Q: What does LAK ΔSCF on r2SCAN geometries give for an In atom (with a share of the trapped electrons; neighbours O at 2.10, 2.12 and 2.15 Å; nearest metal In at 2.72 Å; 2.02 Å from the defect) at an O vacancy (charge 0; the missing O was bonded to 3 In; nearest metals In at 1.8 Å, In at 2.0 Å, In at 2.5 Å, Zn at 3.4 Å and Ga at 3.5 Å) in amorphous indium gallium zinc oxide with an atomic ratio of In:Ga:Zn = 2:3:1 (remark: not checked against measurements; a learned potential made the glass)?
A: The In 3d core-level shift (CLS) from the mean In binding energy in the pristine film is -0.28 eV.

Q: What does HSE06 ΔSCF on r2SCAN geometries give for an In atom (neighbours O at 2.04, 2.15, 2.16 and 2.28 Å; H at 1.86 Å; nearest metal Ga at 3.23 Å; 1.86 Å from the defect) at an O vacancy holding two H (charge 0; as two H on metals; the missing O was bonded to 2 In, 1 Ga and 1 Zn; nearest metals In at 2.0 Å, In at 2.2 Å, Ga at 2.3 Å, Zn at 2.8 Å and Ga at 3.3 Å) in amorphous indium gallium zinc oxide with an atomic ratio of In:Ga:Zn = 3:1:2 (remark: not checked against measurements; a learned potential made the glass; includes a lasting rearrangement of the glass)?
A: The In 3d core-level shift (CLS) from the mean In binding energy in the pristine film is 0.13 eV.

Task: estimate the HSE06 ΔSCF on r2SCAN geometries result for an In atom (neighbours O at 2.10, 2.18, 2.23, 2.27 and 2.37 Å; H at 1.74 Å; nearest metal Zn at 3.14 Å; 1.74 Å from the defect) at interstitial H (charge -1; as H on metal; nearest metals In at 1.7 Å, In at 1.8 Å, In at 2.7 Å, Zn at 3.4 Å and Zn at 3.6 Å) in amorphous indium zinc oxide with an atomic In:Zn ratio of 5:1 (remark: not checked against measurements; a learned potential made the glass; usually not the lowest form at this charge; without the cell's charged background, about 0.2 eV higher per unit of positive charge).
Answer: In 3d core-level shift (CLS) from the mean In binding energy in the pristine film 0.05 eV

Task: estimate the r2SCAN ΔSCF result for an In atom (with a share of the trapped electrons; neighbours O at 2.04, 2.20, 2.23 and 2.37 Å; nearest metal Zn at 2.94 Å; 2.05 Å from the defect) at an O vacancy holding one H (charge -1; as H on metal; the missing O was bonded to 3 In and 1 Zn; nearest metals In at 1.7 Å, Zn at 1.7 Å, In at 2.1 Å, In at 2.5 Å and Ga at 3.6 Å) in amorphous-phase InGaZnO4 (remark: not checked against measurements; a learned potential made the glass; it may ionize in a larger cell; metals trap two of the electrons, and in HSE06 such forms are almost never as stable as charge +1; without the cell's charged background, about 0.2 eV higher per unit of positive charge).
Answer: In 3d core-level shift (CLS) from the mean In binding energy in the pristine film -0.85 eV